We ran r2SCAN on tetragonal Ga4PAsSb2 (I-42m) and found that its formation enthalpy is -0.3 eV/atom.
We ran PET-OMat-S (machine-learned potential) on rhombohedral Ga7N5P2 (R3m) and found that its formation enthalpy is -0.3 eV/atom.
We ran r2SCAN+rVV10 on monoclinic vanadium platinum sulfide VPt3S8 (C2/m) and found that its formation enthalpy is -0.6 eV/atom.
When trigonal intermetallic Nb4Al3Mo2 (P-3m1) is calculated with MS1, the formation enthalpy is -0.1 eV/atom.
We ran r2SCAN on orthorhombic intermetallic CoNiAg14 (Cmmm) (remark: doubtful: it includes the strain energy of another functional's geometry) and found that its formation enthalpy is 0.1 eV/atom.
When tetragonal cadmium mercury telluride CdHg3Te4 (I-42m) is calculated with HSE06, the formation enthalpy is -0.4 eV/atom.
We ran HSE06 on ZnSe (P63mc) (started as P63mc (form 1)) (remark: doubtful: it includes the strain energy of another functional's geometry) and found that its formation enthalpy is -0.9 eV/atom. In experiments on ZnSe (F-43m), the formation enthalpy is -163 kJ/mol, or -0.8447 eV/atom (298 K).
When monoclinic intermetallic FeCu2 (P2_1/m) is calculated with PET-OMat-S (machine-learned potential) (remark: not the ground state), the formation enthalpy is 0.1 eV/atom.
We ran PBEsol on tetragonal intermetallic CrAu2 (I4/mmm) and found that its formation enthalpy is 0.1 eV/atom.
When orthorhombic BaAg2SiS3Se (Cmm2) is calculated with LDA (remark: doubtful: it includes the strain energy of another functional's geometry), the formation enthalpy is -0.9 eV/atom.
When tetragonal barium strontium titanium oxide Ba3SrTi4O10 (I4/mmm) is calculated with rMS-RPBEl (remark: doubtful: it includes the strain energy of another functional's geometry), the formation enthalpy is -2.7 eV/atom.
When tetragonal intermetallic NbCo2 (I4_1/amd) is calculated with PBEsol, the formation enthalpy is -0.2 eV/atom. In experiments on NbCo2 (Fd-3m), the formation enthalpy is -13.7 kcal/mol, or -0.198 eV/atom (298 K).